With r²SCAN+U, with HSE06's ε∞, we obtain for wolframite-type FeNbO4 a highest zone-centre vibrational frequency including the LO shift of 844 cm^-1.
Calculations on KAgZn2As2Se6 (I222) with r2SCAN meta-GGA yield a B_0 of 29 GPa.